Computed values

Compound, Symmetry, Functional, Remark, Result
tetragonal NdNi₂Bi₂, P4/nmm, r2SCAN, -, formation energy -0.35 eV per atom
trigonal Ce₃Al₄Si₆, P3̄m1, r2SCAN, -, formation energy -0.49 eV per atom
AgZn2GaS4, I-42m, r2SCAN+rVV10, -, elastic shear modulus 27 GPa; tensile modulus 74 GPa
Er2CoRu3Ge4, P-4m2, r2SCAN, -, formation energy -0.64 eV per atom
monoclinic Ti₃ON(101̄), C2/m, r2SCAN, -, surface energy per unit area 1.62 J/m2
tetragonal ZrFe₄Al₈, I4/mmm, r2SCAN, -, formation energy -0.38 eV per atom
orthorhombic Sr₅Sb₂O₂(110), Ima2, r2SCAN, -, surface energy per unit area 0.65 J/m2
hexagonal Sc₃Sn(0001), P6₃/mmc, r2SCAN, -, surface energy per unit area 1.17 J/m2
orthorhombic In₂Te₂S(110), Imm2, r2SCAN+rVV10, -, surface energy per unit area 0.45 J/m2
Al4C2SeS, R3m, HSE06, -, computed minimum vertical gap between the valence and conduction bands 3.96 eV
cubic Gd₂CdSe₄(100), Fd3̄m, r2SCAN, may be polar, surface energy per unit area 0.62 J/m2
tetragonal ordered Zr₀.₂Ti₀.₈Be, P4/mmm, r2SCAN, -, mass density 4.13 g/cm3; energy relative to competing phases 44 meV atom⁻¹; energy of cohesion 4.49 eV per atom; DOS at E_F 0.21 per eV per atom